At the r2SCAN level, monoclinic Dy2ScAlO6 in P2_1/c, no. 14 shows a density of 7.33 g/cm³ and an energy above competing phases of 26 meV/atom.
At the r2SCAN level, orthorhombic CaCu5Al7 in Imm2, no. 44 shows a density of 4.76 g/cm³, an energy above competing phases of -1 meV/atom, a cohesive energy of 3.91 eV/atom and a states at Fermi level of 0.24 per eV per atom.
At the PBEsol level, orthorhombic Pd13Be11Zn2 in Cmmm, no. 65 shows a density of 9.03 g/cm³ and a states at Fermi level of 0.35 per eV per atom.
According to r2SCAN, triclinic Y4Zr3O12 in P-1, no. 2 has a density of 5.41 g/cm³, an energy above competing phases of -13 meV/atom and a cohesive energy of 7.40 eV/atom.
At the r2SCAN level, tetragonal K2MgSiTe2S2 in P-42_1m, no. 113 shows a density of 3.25 g/cm³, an energy above competing phases of 59 meV/atom and a cohesive energy of 3.41 eV/atom.
At the r2SCAN level, monoclinic CaAlCrO4 in P2_1/m, no. 11 shows a density of 4.01 g/cm³, an energy above competing phases of 19 meV/atom and a cohesive energy of 5.94 eV/atom.
According to r2SCAN, hexagonal NaY3C2 in P6_3/mmc, no. 194 has a density of 3.61 g/cm³, an energy above competing phases of 24 meV/atom, a cohesive energy of 5.12 eV/atom and a states at Fermi level of 0.30 per eV per atom.
According to r2SCAN, rhombohedral Ca7Ta8O27 in R3m, no. 160 has a density of 6.31 g/cm³, an energy above competing phases of 82 meV/atom and a cohesive energy of 6.93 eV/atom.
According to r2SCAN, triclinic CaLa4ThO8(NO3)2 in P-1, no. 2 has a density of 5.11 g/cm³ and a cohesive energy of 6.00 eV/atom.
At the r2SCAN level, monoclinic WP12O24 in C2/m, no. 12 shows a density of 3.32 g/cm³, an energy above competing phases of 68 meV/atom and a cohesive energy of 5.05 eV/atom.
At the r2SCAN+rVV10 level, monoclinic AgBeGaTe3 in Cc, no. 9 shows a density of 5.78 g/cm³, an energy above competing phases of 26 meV/atom and a cohesive energy of 3.26 eV/atom.
According to r2SCAN, cubic Tm4RhIn in F-43m, no. 216 has a density of 9.88 g/cm³, an energy above competing phases of -12 meV/atom and a states at Fermi level of 0.37 per eV per atom.
According to r2SCAN, WP2O7 in I-42d has a density of 4.67 g/cm³, an energy above competing phases of 81 meV/atom, a cohesive energy of 5.59 eV/atom and a states at Fermi level of 0.05 per eV per atom.
At the PBEsol level, tetragonal HfAl2Ge in I4/mmm, no. 139 shows a density of 7.57 g/cm³, an energy above competing phases of 12 meV/atom and a states at Fermi level of 0.40 per eV per atom.
According to r2SCAN, tetragonal Ca3V2H4Si2O8 in I-42d, no. 122 has a density of 3.14 g/cm³, an energy above competing phases of 67 meV/atom and a cohesive energy of 5.31 eV/atom.
At the r2SCAN level, rhombohedral LuYBi2 in R-3m, no. 166 shows a density of 9.20 g/cm³, an energy above competing phases of 0 meV/atom, a cohesive energy of 4.27 eV/atom and a states at Fermi level of 0.11 per eV per atom.
According to r2SCAN, LiSrMgGaSe4 in I-4 has a density of 4.22 g/cm³ and a cohesive energy of 3.70 eV/atom.
At the r2SCAN+rVV10 level, B2 BaTe shows a density of 5.89 g/cm³, an energy above competing phases of 140 meV/atom and a cohesive energy of 4.34 eV/atom. Experimentally, BaTe (Fm-3m) has a density of 5.13 g/cm³ (298 K) and a cohesive energy of 707 kJ/mol (heats of formation).
According to r2SCAN, tetragonal Pd6Zn2B in I4/m, no. 87 has a density of 10.28 g/cm³, an energy above competing phases of -5 meV/atom, a cohesive energy of 4.17 eV/atom and a states at Fermi level of 0.28 per eV per atom.
At the r2SCAN level, rhombohedral La3ErO6 in R-3, no. 148 shows a density of 6.52 g/cm³ and an energy above competing phases of 5 meV/atom.
At the r2SCAN+rVV10 level, hexagonal NaBeP in P6_3/mmc, no. 194 shows a density of 2.07 g/cm³, an energy above competing phases of -114 meV/atom and a cohesive energy of 3.45 eV/atom.
At the r2SCAN+rVV10 level, monoclinic Bi3AsSe3 in P2_1/m, no. 11 shows a density of 7.49 g/cm³, an energy above competing phases of 59 meV/atom and a cohesive energy of 2.95 eV/atom.
At the r2SCAN+rVV10 level, tetragonal BaLa2CdSe5 in I4/mcm, no. 140 shows a density of 6.01 g/cm³, an energy above competing phases of 46 meV/atom and a cohesive energy of 4.80 eV/atom.
According to r2SCAN, Hg2Ru2O7 pyrochlore has a density of 8.89 g/cm³, an energy above competing phases of -59 meV/atom and a cohesive energy of 3.90 eV/atom.
According to r2SCAN, tetragonal Ni6Pd5Ge6 in I4/mmm, no. 139 has a density of 9.23 g/cm³, an energy above competing phases of 35 meV/atom, a cohesive energy of 4.60 eV/atom and a states at Fermi level of 0.19 per eV per atom.
At the r2SCAN+rVV10 level, K4Ta5W10N20 in Amm2 shows a density of 11.70 g/cm³, an energy above competing phases of -2 meV/atom, a cohesive energy of 6.62 eV/atom and a states at Fermi level of 0.10 per eV per atom.
According to r2SCAN+rVV10, tetragonal PbHf2O6 in P4_2/mnm, no. 136 has a density of 9.39 g/cm³, an energy above competing phases of 65 meV/atom and a cohesive energy of 6.59 eV/atom.
According to r2SCAN, cubic Ba3Rh4Zn4 in I-43m, no. 217 has a density of 7.36 g/cm³, an energy above competing phases of -26 meV/atom, a cohesive energy of 3.49 eV/atom and a states at Fermi level of 0.07 per eV per atom.
According to r2SCAN, ScAlO3 perovskite has a density of 4.29 g/cm³, an energy above competing phases of 15 meV/atom and a cohesive energy of 6.80 eV/atom. Measurements on it find a density of 4.28 g/cm³ (perovskite).
According to r2SCAN, tetragonal Li2CdGeO4 in I-42m, no. 121 has a density of 4.76 g/cm³, an energy above competing phases of 12 meV/atom and a cohesive energy of 4.33 eV/atom.
At the r2SCAN level, tetragonal Ir6BeGa4Si in P4mm, no. 99 shows a density of 15.32 g/cm³, a cohesive energy of 5.68 eV/atom and a states at Fermi level of 0.249 per eV per atom.
According to r2SCAN+U+rVV10, orthorhombic Cu2Si2O5 in I2_12_12_1, no. 24 has a density of 3.14 g/cm³.